First-principles data

ZnReF6 in R-3, (11-20) surface, 10.3 Å film
functional: r²SCAN
electron affinity χ: 4.71 eV

tetragonal HfAg4Zn5 in No. 123, (110) slab, 4.3 Å film
functional: PET-MAD-S 1.6 (machine-learned potential)
surface energy γ: 1.07 J/m^2

Ca5Au4Ge in P4/mmm, (110) surface, 5.0 Å film
functional: GGA-PBEsol
remark: doubtful
DOS near E_F (about ±0.2 eV): 0.586 states/eV per atom

tetragonal Mn2Fe5Al in No. 139, (100) slab, 3.9 Å film
functional: GGA-PBEsol
remark: doubtful
work function Φ: 4.84 eV

Ca3W2N6, (101)-cut slab, about 8 Å thick (on the ordered crystal's own axes), with P for the outermost N
functional: HSE06
calculated bandgap: 1.36 eV

tetragonal Pt5InGe in No. 123, neutral vacancy on the platinum sublattice (12-fold site), 28-atom cell, from the pure elements
functional: MS-PBEl
remark: doubtful: it includes the strain energy of another functional's geometry
formation energy E_f: 0.70 eV

Y6Rh5Pd in Cmmm, (010) surface, 21.5 Å film
functional: vdW-DF3-opt2
work function Φ: 3.73 eV

cherepanovite (RhAs), (100) slab, 8.4 Å film
functional: TM
work function Φ: 4.85 eV

tetragonal Nb8W in No. 139, (110) slab, 13.8 Å film
functional: r²SCAN+SOC
work function Φ: 4.57 eV

hexagonal Ca6CuPdGa6Sn4 in No. 189
functional: r²SCAN
remark: doubtful
mixing energy relative to Ca3PdGa3Sn2 and Ca3CuGa3Sn2 in the P-62m structure: -4.142 meV/atom

triclinic MgV4O10 in No. 2
functional: r²SCAN+D3(BJ)-ATM
calculated E_gap (HOMO-LUMO): 0.643 eV

tetragonal VRuNiGa in No. 119, (100) slab, 3.8 Å film
functional: HSE06
work function Φ: 4.61 eV

TlMnSbI6 in P312, (11-20) surface, 3.8 Å film
functional: PBEsol+DMFT
calculated bandgap: 2.01 eV

monoclinic Cs3NaAu2As2 in No. 6
functional: SevenNet-l3i5 (machine-learned potential)
E_form: -0.50 eV/atom

hexagonal SrCu2Sn in No. 194
functional: HSE06
DOS near E_F (about ±0.2 eV): 0.271 states/eV per atom

monoclinic Pb4SnSSe4 in No. 12
functional: MACE-MPA-0 (machine-learned potential)
bulk modulus B_0: 45 GPa

monoclinic VSn2PtS8 in No. 8, ultrathin sheet, 1 layer
functional: LDA
calculated bandgap: 0.20 eV

InGa3N2Sb2 in Cm, (010) surface, 9.5 Å film
functional: HSE06
remark: doubtful: it includes the strain energy of another functional's geometry
surface energy γ: 0.21 J/m^2

rhombohedral HfTi4C5 in No. 166, neutral vacancy on the titanium sublattice (site 2 of 2), 40-atom cell, from the pure elements
functional: PET-OMat-S (machine-learned potential)
formation energy E_f: 8.61 eV

orthorhombic RuCu3Ni5 in No. 44
functional: r²SCAN
mean nearest-neighbour (NN) distance of copper for a coordination number of 12: 2.520 Å

tetragonal CaPdNiP2 in No. 119
functional: r²SCAN
lattice parameter a: 4.024 Å
unit cell dimension c: 9.531 Å
density ρ: 5.749 g/cm3
mean nearest-neighbour (NN) spacing: 2.453 Å
shortest interatomic distance d_min: 2.227 Å

orthorhombic Nb12Ta3Mo in No. 38
functional: GGA-PBEsol
DOS near E_F (about ±0.4 eV): 1.300 states/eV per atom
mixing energy relative to Nb3Mo and Nb3Ta in the I4/mmm structure: -1.218 meV/atom

hexagonal Ni2SnTe2 in No. 194, ultrathin sheet, 1 layer
functional: r²SCAN+D3(BJ)
E_form: -0.20 eV/atom

tetragonal YRh4Ge2 in No. 136, (001) slab, 7.7 Å film
functional: r²SCAN
DOS near E_F (about ±0.2 eV): 0.889 states/eV per atom